Simulation summary

When monoclinic K₂HgSnSSe₃ (Cm, No. 8) is calculated with DFT (LDA), the average electron effective mass is 0.17 m_e.
We ran DFT (r2SCAN) on tetragonal potassium indium hydride (K₂InH₅) (P4/mmm, No. 123) and found that its average electron effective mass is 0.41 m_e.
We ran MN12-L on LaTeF (P4/nmm) and found that its average electron effective mass is 0.42 m_e.
When rhombohedral silver lanthanum telluride (AgLaTe₂) (R3̄m, No. 166) is calculated with DFT (r2SCAN), the average electron effective mass is 0.62 m_e.
When Ra2YSbO6 (Fm-3m) is calculated with DFT (LDA), the average electron effective mass is 0.36 m_e.
When monoclinic Sn₂Si₂Ge (Cm, No. 8) is calculated with DFT (r2SCAN) (remark: doubtful: the gap is so narrow that the bands may be inverted), the average electron effective mass is 0.14 m_e.
When Al6P5As (P-4m2) is calculated with DFT-PBEsol, the average electron effective mass is 0.31 m_e.
When tetragonal PbGe₂SSeTe (I4mm, No. 107) is calculated with DFT-PBEsol, the average electron effective mass is 0.20 m_e.
We ran hybrid DFT (HSE06) on trigonal LiBiF₆ (lithium hexafluorobismuthate) (P312, No. 149) and found that its average electron effective mass is 1.04 m_e.
When rhombohedral magnesium aluminum indium selenide (Mg₂Al₃InSe₈) (R3̄m, No. 166) is calculated with r²SCAN+D3(BJ), the average electron effective mass is 0.30 m_e.
When monoclinic SrCaMgTeO₆ (Cm, No. 8) is calculated with DFT-PBEsol, the average electron effective mass is 0.49 m_e.
When HfSi2C3 (Pmm2) is calculated with DFT (r2SCAN), the average electron effective mass is 0.36 m_e.
When tetragonal magnesium cadmium zinc sulfide (Mg₂Cd₂ZnS₅) (I4̄m2, No. 119) is calculated with MVS, the average electron effective mass is 0.26 m_e.
We ran DFT (r2SCAN) on monoclinic InAl₃P₂Sb₂ (C2, No. 5) and found that its average electron effective mass is 0.36 m_e.
When orthorhombic Ag₂CdZrSe₂Te₂ (Fmm2, No. 42) is calculated with DFT-PBEsol (remark: doubtful), the average electron effective mass is 0.82 m_e.
We ran DFT (r2SCAN) on monoclinic BeZn₅S₄Te₂ (Cm, No. 8) and found that its average electron effective mass is 0.21 m_e.
When orthorhombic beryllium zinc sulfide (BeZn₃S₄) (Amm2, No. 38) is calculated with DFT (r2SCAN), the average electron effective mass is 0.24 m_e.
We ran MVS on hexagonal cesium actinium selenide (CsAcSe₂) (P6₃/mmc, No. 194) and found that its average electron effective mass is 0.56 m_e.
We ran AM05 on orthorhombic indium gallium aluminum antimonide (InGa₂Al₃Sb₆) (Pmm2, No. 25) and found that its average electron effective mass is 0.04 m_e.
When orthorhombic CaSbNO₂ (Ima2, No. 46) is calculated with DFT (r2SCAN), the average electron effective mass is 0.43 m_e.
We ran mBEEF on orthorhombic lutetium molybdenum nitride (LuMoN₃) (Cmcm, No. 63) (remark: doubtful) and found that its average electron effective mass is 0.79 m_e.
When rhombohedral magnesium mercury zinc sulfide (MgHg₂Zn₂S₅) (R3m, No. 160) is calculated with vdW-DF, the average electron effective mass is 0.11 m_e.
When RbBrF2 (P63/mmc) is calculated with DFT (r2SCAN), the average electron effective mass is 1.14 m_e.
We ran optPBE-vdW on CaPb2SnTe4 (P2/m) (remark: doubtful) and found that its average electron effective mass is 0.14 m_e.